Relaxed structures from a DFT study of O on C's site at the Si core of the basal 90° Shockley partial in SiC (P63mc)

They can include metastable forms and reference structures, such as a clean host or a free molecule. Learned potentials proposed many of the starting structures, and made any amorphous part.

The defect in the dipole's cell (C447OSi448, charge +2), relaxed in r2SCAN:
896
Lattice="19.5304 -20.1947 -1.4829 17.7455 20.1947 1.5496 0 0 12.3107" pbc="T T T"
C 7.01 -2.979 -0.082
Si 5.333 -2.253 -0.099
C 19.111 -17.964 -0.02
Si 20.911 -17.341 -0.025
C 15.709 -15.394 0.001
C 20.989 -15.448 -0.003
Si 17.481 -14.781 0.003
Si 22.782 -14.827 0.001
C 17.507 -12.895 0.019
C 22.817 -12.921 0.025
Si 15.742 -12.266 0.02
Si 21.045 -12.285 0.024
Si 26.39 -12.321 0.047
C 10.429 -10.414 0.025
C 15.737 -10.39 0.035
C 21.052 -10.389 0.04
Si 13.963 -9.773 0.035
Si 19.272 -9.757 0.042
Si 24.615 -9.757 0.048
C 8.647 -7.951 0.006
Si 10.419 -7.354 0.038
C 31.803 -5.303 0.042
Si 6.934 -4.851 -0.031
Si 28.146 -4.645 0.008
C 33.701 -2.792 0.021
C 28.128 -2.636 -0.007
Si 31.934 -2.125 0.006
C 26.398 -10.399 0.051
C 13.94 -7.897 0.052
C 19.249 -7.861 0.059
C 24.609 -7.837 0.06
C 29.97 -7.825 0.053
Si 15.695 -7.255 0.06
Si 21.018 -7.232 0.062
Si 26.387 -7.201 0.059
C 10.411 -5.506 0.062
C 15.643 -5.372 0.082
C 20.965 -5.339 0.079
C 26.364 -5.273 0.068
Si 12.137 -4.816 0.084
Si 17.389 -4.725 0.085
Si 22.729 -4.697 0.083
C 12.083 -2.932 0.13
C 17.277 -2.833 0.105
C 22.617 -2.8 0.105
Si 15.479 -2.217 0.119
Si 20.783 -2.186 0.104
Si 26.166 -2.099 0.092
C 15.256 -0.332 0.146
C 20.576 -0.302 0.122
Si 18.765 0.325 0.118
Si 23.986 0.371 0.134
Si 10.319 -2.407 0.157
C 25.76 -0.237 0.185
Si 13.427 0.28 0.195
C 9.897 -0.573 0.453
C 8.309 -0.558 1.104
Si 7.89 -2.391 1.444
C 2.931 -0.317 1.422
O 28.244 0.048 1.41
Si 4.762 0.293 1.371
C 4.941 2.184 1.435
Si 6.782 2.766 1.441
Si 18.268 -17.321 1.526
C 23.661 -15.47 1.536
C 18.339 -15.432 1.539
Si 14.85 -14.754 1.543
Si 20.121 -14.806 1.541
Si 7.766 -7.348 1.538
C 7.778 -5.494 1.522
C 4.435 -2.875 1.452
Si 2.714 -2.212 1.458
Si 34.669 -2.175 1.545
C 34.885 -0.283 1.518
Si 36.695 0.341 1.517
C 31.643 2.364 1.534
Si 33.408 2.93 1.537
Si 28.178 3.017 1.524
C 6.823 4.676 1.496
C 28.184 4.855 1.545
Si 29.952 5.461 1.548
Si 10.43 10.429 1.544
C 15.798 12.314 1.536
C 21.099 12.284 1.536
Si 17.586 12.934 1.532
Si 22.872 12.888 1.536
Si 12.241 12.97 1.536
C 17.641 14.828 1.513
C 22.907 14.764 1.514
Si 14.096 15.496 1.517
Si 19.435 15.454 1.507
C 19.55 17.352 1.478
Si 17.809 18 1.484
C 14.861 -12.881 1.558
C 20.156 -12.908 1.56
C 25.49 -12.947 1.579
Si 13.094 -12.263 1.558
Si 18.389 -12.274 1.562
Si 23.714 -12.299 1.569
C 13.088 -10.402 1.57
C 18.39 -10.388 1.578
C 23.724 -10.392 1.583
Si 11.313 -9.802 1.567
Si 16.614 -9.759 1.579
Si 21.94 -9.757 1.583
Si 27.289 -9.76 1.594
C 11.301 -7.943 1.577
C 16.587 -7.871 1.596
C 21.925 -7.851 1.598
C 27.291 -7.824 1.598
Si 13.052 -7.294 1.593
Si 18.349 -7.24 1.601
Si 23.7 -7.218 1.602
Si 29.076 -7.199 1.59
C 13.018 -5.422 1.618
C 18.293 -5.353 1.62
C 23.661 -5.314 1.617
C 29.078 -5.228 1.581
Si 9.541 -4.916 1.602
Si 14.75 -4.749 1.626
Si 20.049 -4.714 1.622
Si 25.433 -4.663 1.621
Si 30.925 -4.684 1.58
C 19.932 -2.82 1.641
C 25.349 -2.752 1.65
C 30.939 -2.697 1.564
Si 29.078 -2.498 1.556
Si 18.12 -2.2 1.645
Si 23.472 -2.162 1.649
Si 31.471 0.509 1.601
C 10.512 2.086 1.649
C 15.94 2.204 1.644
C 21.253 2.23 1.631
C 26.457 2.346 1.597
Si 12.305 2.769 1.645
Si 17.7 2.84 1.631
Si 22.985 2.882 1.624
C 12.239 4.673 1.603
C 17.616 4.728 1.604
C 22.925 4.761 1.598
Si 8.629 5.284 1.562
Si 14.022 5.331 1.6
Si 19.379 5.368 1.598
Si 24.664 5.434 1.588
C 8.637 7.218 1.556
C 13.993 7.241 1.577
C 19.341 7.259 1.578
C 24.645 7.3 1.574
C 29.955 7.323 1.564
Si 12.206 7.861 1.57
Si 17.559 7.881 1.575
Si 22.869 7.897 1.574
Si 28.181 7.927 1.565
C 12.207 9.779 1.553
C 17.55 9.773 1.557
C 22.857 9.766 1.56
Si 15.777 10.409 1.553
Si 21.089 10.399 1.555
Si 26.397 10.383 1.565
C 9.557 -3.086 1.667
C 14.65 -2.857 1.656
Si 12.866 -2.258 1.679
C 17.921 -0.315 1.659
C 23.232 -0.28 1.693
Si 16.104 0.311 1.676
Si 21.415 0.341 1.666
Si 26.541 0.508 1.667
C 12.577 -0.376 1.761
Si 10.705 0.186 1.892
Si 29.384 0.58 2.706
Si 7.494 0.207 2.751
C 5.619 -0.359 2.882
Si 6.934 -4.851 3.047
C 7.01 -2.979 2.996
Si 5.333 -2.253 2.979
Si 2.079 0.324 2.971
C 7.687 2.105 2.971
C 2.246 2.215 2.992
C 29.038 2.365 3.027
Si 4.062 2.827 2.983
Si 5.934 5.33 3.037
C 20.288 14.809 3.05
Si 22.07 15.423 3.044
Si 16.78 15.469 3.049
C 16.888 17.368 3.027
C 19.115 -17.965 3.062
Si 20.913 -17.341 3.055
C 15.698 -15.415 3.077
C 20.99 -15.448 3.076
Si 17.475 -14.791 3.08
Si 22.783 -14.826 3.08
C 17.503 -12.901 3.097
C 22.817 -12.921 3.103
Si 15.742 -12.266 3.1
Si 21.045 -12.285 3.103
Si 26.39 -12.321 3.125
C 10.429 -10.414 3.102
C 15.737 -10.39 3.114
C 21.052 -10.389 3.119
C 26.398 -10.399 3.13
Si 13.964 -9.773 3.113
Si 19.272 -9.757 3.121
Si 24.616 -9.757 3.126
C 8.647 -7.951 3.083
C 13.94 -7.897 3.13
C 19.249 -7.861 3.137
C 24.609 -7.838 3.138
C 29.972 -7.826 3.132
Si 10.419 -7.354 3.116
Si 15.694 -7.255 3.138
Si 21.018 -7.232 3.14
Si 26.388 -7.202 3.143
C 10.411 -5.506 3.14
C 31.809 -5.309 3.114
C 33.729 -2.807 3.085
C 28.145 -2.678 3.131
Si 31.98 -2.127 3.105
C 32.325 -0.251 3.066
Si 34.094 0.362 3.07
C 34.229 2.253 3.073
Si 9.547 2.691 3.14
Si 30.804 3.001 3.072
C 9.53 4.626 3.119
C 14.937 4.712 3.144
C 20.278 4.738 3.14
C 25.558 4.818 3.118
C 30.82 4.846 3.091
Si 11.322 5.294 3.132
Si 16.71 5.355 3.138
Si 22.03 5.384 3.134
Si 27.307 5.467 3.092
C 11.312 7.22 3.111
C 16.672 7.254 3.117
C 21.998 7.267 3.115
C 27.299 7.323 3.101
Si 9.532 7.859 3.095
Si 14.886 7.873 3.113
Si 20.22 7.886 3.114
Si 25.522 7.915 3.109
C 9.537 9.787 3.084
C 14.882 9.775 3.095
C 20.208 9.769 3.097
C 25.512 9.772 3.104
Si 13.106 10.414 3.089
Si 18.439 10.405 3.093
Si 23.738 10.387 3.097
C 13.125 12.332 3.075
C 18.457 12.302 3.074
C 23.739 12.259 3.08
Si 14.922 12.946 3.071
Si 20.235 12.92 3.071
C 14.971 14.848 3.054
C 15.643 -5.373 3.16
C 20.966 -5.339 3.157
C 26.368 -5.277 3.154
Si 12.137 -4.816 3.161
Si 17.388 -4.726 3.163
Si 22.73 -4.698 3.162
Si 28.155 -4.657 3.157
C 12.082 -2.932 3.208
C 17.275 -2.834 3.183
C 22.619 -2.802 3.184
Si 10.319 -2.406 3.234
Si 15.478 -2.217 3.196
Si 20.786 -2.189 3.182
Si 26.232 -2.102 3.187
C 15.255 -0.332 3.223
C 20.583 -0.305 3.197
Si 18.768 0.325 3.195
Si 24.092 0.384 3.221
C 13.247 2.172 3.196
C 18.609 2.216 3.173
C 23.887 2.261 3.162
Si 15.019 2.819 3.178
Si 20.357 2.854 3.165
Si 25.589 2.96 3.152
C 26.026 -0.21 3.274
Si 13.426 0.28 3.272
C 9.896 -0.573 3.531
C 8.309 -0.558 4.181
C 29.68 -0.218 4.373
C 4.435 -2.875 4.53
Si 7.889 -2.391 4.521
Si 2.714 -2.212 4.537
C 2.931 -0.317 4.502
Si 4.762 0.293 4.45
C 4.941 2.184 4.514
Si 6.782 2.766 4.519
C 18.009 19.895 4.539
Si 18.258 -17.326 4.602
C 23.661 -15.471 4.615
C 18.334 -15.436 4.616
Si 14.842 -14.766 4.619
Si 20.118 -14.808 4.618
C 14.86 -12.888 4.634
C 20.154 -12.91 4.637
Si 13.095 -12.263 4.636
Si 18.387 -12.278 4.64
Si 23.714 -12.298 4.648
C 13.089 -10.402 4.649
Si 11.313 -9.803 4.644
Si 7.766 -7.348 4.616
C 7.778 -5.494 4.6
C 31.01 -2.767 4.633
Si 34.678 -2.18 4.625
Si 29.237 -2.073 4.598
C 34.907 -0.287 4.611
Si 36.705 0.339 4.606
Si 31.484 0.394 4.576
C 31.604 2.286 4.599
Si 33.385 2.897 4.612
Si 28.186 3.008 4.6
C 6.823 4.676 4.574
C 28.192 4.856 4.614
Si 8.629 5.284 4.64
Si 29.954 5.467 4.633
C 8.638 7.218 4.634
C 24.647 7.295 4.647
C 29.956 7.328 4.645
Si 12.206 7.861 4.648
Si 28.182 7.927 4.642
C 12.207 9.779 4.63
C 17.551 9.773 4.635
C 22.858 9.765 4.638
Si 10.431 10.428 4.623
Si 15.777 10.408 4.63
Si 21.089 10.398 4.633
Si 26.397 10.383 4.642
C 15.798 12.313 4.612
C 21.099 12.284 4.614
Si 17.586 12.933 4.609
Si 22.872 12.888 4.614
Si 12.243 12.967 4.61
C 17.642 14.827 4.59
C 22.907 14.764 4.592
Si 14.106 15.488 4.592
Si 19.436 15.453 4.584
C 19.552 17.351 4.555
Si 17.813 17.999 4.56
C 25.49 -12.947 4.657
C 18.389 -10.39 4.656
C 23.725 -10.391 4.662
Si 16.614 -9.759 4.657
Si 21.941 -9.756 4.662
Si 27.29 -9.758 4.673
C 11.301 -7.944 4.655
C 16.587 -7.872 4.674
C 21.926 -7.85 4.677
C 27.294 -7.825 4.677
Si 13.052 -7.294 4.67
Si 18.349 -7.241 4.679
Si 23.702 -7.216 4.681
Si 29.08 -7.194 4.677
C 13.017 -5.422 4.696
C 18.293 -5.353 4.697
C 23.662 -5.312 4.695
C 29.097 -5.257 4.671
Si 9.541 -4.916 4.68
Si 14.749 -4.75 4.704
Si 20.049 -4.714 4.7
Si 25.436 -4.654 4.702
Si 30.931 -4.671 4.66
C 9.556 -3.086 4.745
C 14.65 -2.858 4.734
C 19.932 -2.821 4.717
C 25.358 -2.744 4.719
Si 18.121 -2.201 4.722
Si 23.488 -2.163 4.721
C 17.921 -0.316 4.733
C 23.272 -0.28 4.745
Si 21.435 0.342 4.726
C 10.511 2.086 4.726
C 15.94 2.204 4.721
C 21.26 2.229 4.703
C 26.451 2.382 4.693
Si 12.305 2.769 4.723
Si 17.7 2.839 4.707
Si 22.994 2.879 4.702
C 12.239 4.673 4.68
C 17.616 4.728 4.681
C 22.928 4.758 4.672
Si 14.022 5.331 4.678
Si 19.379 5.368 4.675
Si 24.669 5.428 4.659
C 13.993 7.241 4.655
C 19.34 7.259 4.655
Si 17.559 7.881 4.653
Si 22.871 7.895 4.65
Si 12.865 -2.259 4.756
C 12.577 -0.376 4.838
Si 16.104 0.311 4.752
Si 26.683 0.547 4.925
Si 10.705 0.186 4.97
Si 7.493 0.207 5.829
Si 28.856 0.55 5.875
C 5.619 -0.359 5.961
C 7.687 2.105 6.049
C 19.106 -17.967 6.139
Si 20.908 -17.343 6.133
Si 6.934 -4.852 6.125
C 7.01 -2.979 6.074
Si 5.332 -2.253 6.057
C 32.256 -0.264 6.122
Si 2.08 0.323 6.053
Si 34.059 0.357 6.14
C 2.246 2.214 6.072
C 29.03 2.39 6.119
Si 4.062 2.826 6.062
Si 30.784 2.955 6.144
Si 5.934 5.33 6.115
Si 14.922 12.944 6.149
Si 20.235 12.92 6.149
C 14.973 14.844 6.132
C 20.287 14.809 6.127
Si 22.07 15.423 6.122
Si 16.782 15.466 6.127
C 16.895 17.364 6.104
C 15.693 -15.42 6.154
C 20.987 -15.45 6.153
Si 17.469 -14.795 6.158
Si 22.781 -14.827 6.157
C 17.501 -12.904 6.175
C 22.816 -12.921 6.181
Si 15.74 -12.27 6.176
Si 21.044 -12.285 6.18
Si 26.39 -12.32 6.203
C 10.429 -10.416 6.179
C 15.737 -10.393 6.192
C 21.052 -10.39 6.196
C 26.399 -10.399 6.208
Si 13.964 -9.774 6.191
Si 19.272 -9.758 6.198
Si 24.618 -9.753 6.204
C 8.647 -7.952 6.161
C 13.94 -7.897 6.207
C 19.249 -7.861 6.214
C 24.614 -7.832 6.216
C 29.974 -7.832 6.213
Si 10.419 -7.354 6.193
Si 15.694 -7.255 6.215
Si 21.019 -7.231 6.218
Si 26.395 -7.187 6.218
C 10.411 -5.507 6.218
C 15.642 -5.373 6.238
C 20.966 -5.338 6.234
C 26.382 -5.257 6.227
C 31.813 -5.319 6.196
Si 12.137 -4.817 6.239
Si 17.388 -4.726 6.24
Si 22.731 -4.696 6.238
Si 28.177 -4.587 6.199
C 33.738 -2.81 6.168
C 28.178 -2.6 6.157
Si 31.978 -2.154 6.168
C 18.609 2.216 6.247
C 34.215 2.245 6.15
C 23.876 2.259 6.244
Si 9.547 2.691 6.218
Si 20.357 2.853 6.239
Si 25.576 2.972 6.229
C 9.53 4.626 6.197
C 14.937 4.712 6.222
C 20.279 4.738 6.215
C 25.552 4.828 6.2
C 30.82 4.822 6.162
Si 11.322 5.295 6.21
Si 16.71 5.355 6.216
Si 22.031 5.384 6.208
Si 27.307 5.463 6.164
C 11.312 7.22 6.188
C 16.672 7.254 6.195
C 21.998 7.268 6.191
C 27.299 7.321 6.177
Si 9.532 7.86 6.173
Si 14.886 7.873 6.191
Si 20.22 7.886 6.19
Si 25.522 7.914 6.184
C 9.538 9.787 6.162
C 14.882 9.775 6.172
C 20.208 9.769 6.174
C 25.512 9.772 6.18
Si 13.106 10.414 6.167
Si 18.439 10.405 6.17
Si 23.738 10.387 6.174
C 13.125 12.332 6.152
C 18.456 12.302 6.152
C 23.739 12.259 6.158
C 12.083 -2.932 6.286
C 17.275 -2.834 6.26
C 22.622 -2.799 6.254
Si 10.319 -2.407 6.312
Si 15.478 -2.217 6.273
Si 20.789 -2.187 6.254
Si 26.227 -2.077 6.265
C 15.255 -0.332 6.3
C 20.589 -0.303 6.261
Si 13.426 0.28 6.349
Si 18.771 0.325 6.264
Si 24.059 0.372 6.314
C 13.247 2.172 6.274
Si 15.019 2.819 6.255
C 25.859 -0.221 6.4
C 9.897 -0.573 6.609
C 8.309 -0.558 7.259
C 29.622 -0.197 7.482
Si 4.761 0.293 7.529
C 4.434 -2.875 7.609
Si 7.889 -2.391 7.599
Si 2.712 -2.212 7.616
C 2.93 -0.317 7.583
Si 31.412 0.394 7.63
C 4.941 2.184 7.592
Si 6.782 2.766 7.598
C 19.553 17.35 7.634
Si 17.813 17.998 7.641
C 18.012 19.894 7.626
Si 18.25 -17.327 7.679
C 23.66 -15.471 7.692
C 18.33 -15.438 7.694
Si 14.838 -14.77 7.695
Si 20.115 -14.809 7.695
C 14.858 -12.891 7.712
C 20.153 -12.911 7.715
C 25.489 -12.947 7.734
Si 13.094 -12.266 7.711
Si 18.386 -12.279 7.716
Si 23.714 -12.298 7.724
C 13.088 -10.403 7.726
C 18.389 -10.391 7.733
C 23.725 -10.39 7.738
Si 11.313 -9.804 7.722
Si 16.614 -9.76 7.734
Si 21.941 -9.756 7.738
Si 27.291 -9.755 7.749
C 11.301 -7.944 7.732
Si 7.766 -7.349 7.694
Si 13.052 -7.294 7.748
Si 29.077 -7.181 7.747
C 7.778 -5.494 7.678
C 29.091 -5.237 7.736
Si 30.924 -4.665 7.731
C 30.996 -2.76 7.708
Si 34.671 -2.182 7.704
Si 29.211 -2.056 7.668
C 34.876 -0.288 7.687
Si 36.687 0.338 7.682
C 31.592 2.278 7.677
Si 33.37 2.89 7.688
Si 28.173 3.018 7.676
C 6.823 4.676 7.652
C 22.923 4.762 7.75
C 28.186 4.862 7.696
Si 8.629 5.284 7.718
Si 24.662 5.439 7.734
Si 29.954 5.456 7.703
C 8.638 7.218 7.711
C 13.994 7.241 7.733
C 19.341 7.259 7.732
C 24.645 7.303 7.725
C 29.957 7.321 7.72
Si 12.206 7.861 7.725
Si 17.559 7.881 7.73
Si 22.869 7.898 7.727
Si 28.182 7.924 7.718
C 12.208 9.778 7.708
C 17.551 9.773 7.712
C 22.856 9.767 7.715
Si 10.431 10.429 7.702
Si 15.777 10.408 7.708
Si 21.088 10.399 7.71
Si 26.397 10.382 7.719
C 15.798 12.313 7.691
C 21.098 12.285 7.692
Si 17.585 12.933 7.688
Si 22.871 12.888 7.692
Si 12.243 12.968 7.692
C 17.642 14.827 7.67
C 22.907 14.764 7.67
Si 14.104 15.484 7.671
Si 19.436 15.453 7.662
C 16.587 -7.872 7.751
C 21.926 -7.85 7.754
C 27.295 -7.822 7.753
Si 18.349 -7.24 7.755
Si 23.702 -7.214 7.757
C 13.018 -5.422 7.774
C 18.293 -5.353 7.774
C 23.662 -5.311 7.771
Si 9.541 -4.916 7.758
Si 14.75 -4.749 7.781
Si 20.048 -4.713 7.776
Si 25.438 -4.652 7.772
C 9.557 -3.087 7.822
C 14.65 -2.857 7.811
C 19.933 -2.82 7.791
C 25.35 -2.75 7.796
Si 12.866 -2.259 7.834
Si 18.121 -2.199 7.797
Si 23.478 -2.159 7.797
C 17.922 -0.314 7.806
C 23.211 -0.281 7.827
Si 16.105 0.311 7.827
Si 21.41 0.341 7.806
C 10.512 2.086 7.804
C 15.94 2.204 7.798
C 21.249 2.23 7.781
C 26.435 2.387 7.772
Si 12.305 2.769 7.801
Si 17.7 2.839 7.784
Si 22.981 2.882 7.774
C 12.239 4.673 7.758
C 17.617 4.728 7.758
Si 14.022 5.331 7.755
Si 19.379 5.367 7.751
C 12.578 -0.376 7.916
Si 10.705 0.186 8.047
Si 26.61 0.545 7.995
Si 7.494 0.207 8.906
C 5.621 -0.36 9.038
Si 28.805 0.545 8.98
Si 5.333 -2.253 9.135
Si 2.073 0.323 9.13
C 7.688 2.105 9.126
C 2.243 2.214 9.149
Si 4.06 2.826 9.139
C 19.104 -17.966 9.214
Si 20.907 -17.343 9.209
C 15.691 -15.42 9.233
C 20.987 -15.45 9.23
Si 17.469 -14.795 9.235
Si 22.781 -14.827 9.234
C 8.647 -7.951 9.238
Si 6.934 -4.852 9.202
C 7.01 -2.979 9.151
C 33.725 -2.806 9.247
C 28.161 -2.602 9.244
Si 31.962 -2.149 9.236
C 32.207 -0.258 9.199
Si 34.024 0.358 9.216
C 34.204 2.244 9.227
C 29.01 2.385 9.206
Si 30.772 2.949 9.218
C 30.815 4.816 9.24
Si 5.933 5.33 9.192
Si 27.301 5.471 9.241
C 9.537 9.786 9.24
Si 13.107 10.414 9.245
Si 18.438 10.406 9.248
C 13.126 12.329 9.232
C 18.456 12.302 9.23
C 23.739 12.259 9.235
Si 14.921 12.944 9.228
Si 20.234 12.92 9.227
C 14.973 14.844 9.213
C 20.287 14.809 9.206
Si 22.07 15.423 9.2
Si 16.779 15.467 9.206
C 16.892 17.366 9.185
C 17.501 -12.904 9.253
C 22.816 -12.921 9.258
Si 15.739 -12.269 9.253
Si 21.044 -12.285 9.257
Si 26.39 -12.32 9.279
C 10.429 -10.416 9.258
C 15.736 -10.393 9.269
C 21.052 -10.39 9.273
C 26.398 -10.399 9.284
Si 13.963 -9.774 9.268
Si 19.272 -9.757 9.274
Si 24.618 -9.753 9.281
C 13.94 -7.898 9.285
C 19.249 -7.861 9.291
C 24.613 -7.833 9.293
C 29.972 -7.829 9.285
Si 10.419 -7.354 9.271
Si 15.695 -7.255 9.293
Si 21.018 -7.232 9.294
Si 26.394 -7.188 9.293
C 10.411 -5.507 9.295
C 15.643 -5.372 9.315
C 20.964 -5.339 9.311
C 26.378 -5.261 9.303
C 31.808 -5.316 9.273
Si 12.137 -4.817 9.317
Si 17.389 -4.725 9.317
Si 22.728 -4.697 9.312
Si 28.169 -4.586 9.264
C 17.277 -2.832 9.337
C 22.613 -2.802 9.331
Si 20.782 -2.186 9.332
Si 26.207 -2.085 9.337
C 20.567 -0.302 9.342
Si 18.762 0.325 9.344
C 18.605 2.217 9.326
C 23.859 2.262 9.318
Si 9.547 2.691 9.296
Si 15.02 2.819 9.333
Si 20.352 2.855 9.317
Si 25.552 2.99 9.294
C 9.53 4.626 9.274
C 14.938 4.711 9.3
C 20.277 4.739 9.294
C 25.544 4.841 9.274
Si 11.322 5.295 9.288
Si 16.711 5.355 9.293
Si 22.029 5.386 9.286
C 11.312 7.221 9.266
C 16.673 7.254 9.272
C 21.998 7.269 9.27
C 27.298 7.325 9.256
Si 9.532 7.86 9.251
Si 14.886 7.873 9.269
Si 20.22 7.886 9.268
Si 25.52 7.915 9.263
C 14.883 9.775 9.251
C 20.207 9.769 9.252
C 25.512 9.773 9.259
Si 23.737 10.388 9.252
C 12.083 -2.932 9.363
Si 10.319 -2.407 9.39
Si 15.479 -2.216 9.351
C 15.257 -0.332 9.377
Si 13.428 0.28 9.427
Si 24.006 0.372 9.378
C 13.247 2.172 9.351
C 25.794 -0.23 9.461
C 9.897 -0.573 9.686
C 8.31 -0.558 10.337
C 29.595 -0.216 10.638
Si 4.762 0.293 10.605
C 4.435 -2.875 10.686
Si 7.89 -2.391 10.677
Si 2.713 -2.212 10.692
Si 29.2 -2.077 10.749
C 2.931 -0.317 10.656
Si 31.389 0.402 10.73
C 4.941 2.184 10.669
Si 6.782 2.766 10.675
Si 28.154 3.037 10.742
C 6.823 4.676 10.73
C 17.64 14.829 10.749
C 22.907 14.764 10.747
Si 14.098 15.487 10.748
Si 19.434 15.454 10.741
C 19.548 17.352 10.713
Si 17.806 17.999 10.72
C 17.997 19.895 10.703
Si 18.257 -17.324 10.755
C 23.66 -15.471 10.769
C 18.334 -15.435 10.771
Si 14.841 -14.765 10.774
Si 20.118 -14.808 10.772
C 14.858 -12.888 10.79
C 20.154 -12.91 10.792
C 25.49 -12.946 10.811
Si 13.094 -12.264 10.789
Si 18.388 -12.275 10.793
Si 23.714 -12.298 10.802
C 13.088 -10.402 10.803
C 18.39 -10.389 10.809
C 23.724 -10.391 10.815
Si 11.313 -9.802 10.8
Si 16.614 -9.759 10.811
Si 21.94 -9.757 10.816
Si 27.29 -9.757 10.825
C 11.301 -7.944 10.81
C 16.587 -7.871 10.829
C 21.924 -7.852 10.831
C 27.292 -7.825 10.83
Si 7.766 -7.348 10.771
Si 13.052 -7.294 10.826
Si 18.349 -7.24 10.833
Si 23.699 -7.218 10.833
Si 29.076 -7.19 10.818
C 7.778 -5.494 10.755
C 23.656 -5.315 10.848
C 29.088 -5.247 10.805
Si 9.541 -4.916 10.835
Si 25.427 -4.662 10.842
Si 30.92 -4.665 10.804
C 30.984 -2.758 10.789
Si 34.655 -2.178 10.783
C 34.844 -0.283 10.769
Si 36.674 0.34 10.76
C 31.585 2.278 10.758
C 26.406 2.419 10.833
Si 33.368 2.892 10.766
C 12.239 4.673 10.836
C 17.617 4.728 10.837
C 22.922 4.763 10.83
C 28.183 4.87 10.778
Si 8.629 5.284 10.795
Si 14.022 5.331 10.833
Si 19.379 5.368 10.83
Si 24.662 5.437 10.817
Si 29.954 5.459 10.78
C 8.637 7.218 10.789
C 13.994 7.241 10.81
C 19.341 7.259 10.811
C 24.645 7.301 10.806
C 29.956 7.322 10.797
Si 12.206 7.862 10.803
Si 17.559 7.881 10.808
Si 22.869 7.897 10.806
Si 28.181 7.925 10.797
C 12.207 9.779 10.786
C 17.55 9.774 10.791
C 22.857 9.767 10.793
Si 10.431 10.43 10.777
Si 15.777 10.409 10.787
Si 21.089 10.399 10.788
Si 26.397 10.382 10.797
C 15.797 12.314 10.771
C 21.099 12.285 10.769
Si 17.585 12.934 10.767
Si 22.871 12.888 10.769
Si 12.241 12.97 10.767
C 13.018 -5.422 10.851
C 18.293 -5.352 10.852
Si 14.75 -4.749 10.859
Si 20.049 -4.713 10.854
C 9.557 -3.087 10.9
C 14.651 -2.857 10.889
C 19.933 -2.819 10.873
C 25.331 -2.76 10.867
Si 12.866 -2.258 10.911
Si 18.121 -2.199 10.877
Si 23.461 -2.16 10.872
C 17.921 -0.314 10.89
C 23.184 -0.282 10.904
Si 16.105 0.311 10.908
Si 21.392 0.341 10.885
C 10.512 2.086 10.882
C 15.939 2.204 10.877
C 21.245 2.231 10.861
Si 12.305 2.769 10.878
Si 17.7 2.839 10.863
Si 22.976 2.884 10.853
C 12.578 -0.376 10.993
Si 26.507 0.572 10.998
Si 10.706 0.186 11.125
Si 28.615 0.626 11.922
Si 7.494 0.207 11.984
C 5.62 -0.36 12.115
Si 2.077 0.324 12.203
C 7.688 2.105 12.204
C 2.244 2.215 12.225
Si 4.061 2.826 12.216
C 32.147 -0.234 12.322
Si 34.016 0.37 12.312
C 34.21 2.253 12.306
C 29.015 2.373 12.283
Si 30.787 2.955 12.297
C 30.812 4.819 12.317
Si 5.934 5.33 12.27
Si 27.301 5.47 12.327
C 11.312 7.22 12.344
C 21.998 7.268 12.349
C 27.298 7.324 12.335
Si 9.532 7.86 12.328
Si 14.886 7.873 12.346
Si 20.22 7.886 12.347
Si 25.52 7.915 12.343
C 9.537 9.787 12.317
C 14.882 9.776 12.328
C 20.208 9.769 12.33
C 25.512 9.773 12.337
Si 13.106 10.415 12.323
Si 18.439 10.405 12.326
Si 23.738 10.388 12.33
C 13.123 12.335 12.311
C 18.457 12.302 12.307
C 23.739 12.259 12.313
Si 14.92 12.948 12.307
Si 20.235 12.92 12.304
C 14.968 14.85 12.293
C 20.287 14.809 12.283
Si 22.07 15.423 12.278
Si 16.776 15.47 12.284
C 16.88 17.371 12.265
C 13.247 2.172 12.429
C 18.606 2.217 12.406
C 23.862 2.261 12.398
Si 9.547 2.691 12.373
Si 15.02 2.819 12.411
Si 20.354 2.855 12.398
Si 25.56 2.982 12.378
C 9.53 4.626 12.352
C 14.937 4.712 12.378
C 20.278 4.739 12.374
C 25.547 4.832 12.362
Si 11.322 5.295 12.365
Si 16.71 5.355 12.372
Si 22.029 5.385 12.367
C 16.672 7.254 12.35
C 18.005 19.895 13.771
